HSE06 predicts that Sn4SiCGe4 (#1) (remark: doubtful: it includes the strain energy of another functional's geometry) has an excess enthalpy over a mechanical mixture of I-4 Si5CGe4 and I-4 Sn5CGe4 of 5.099 meV per atom.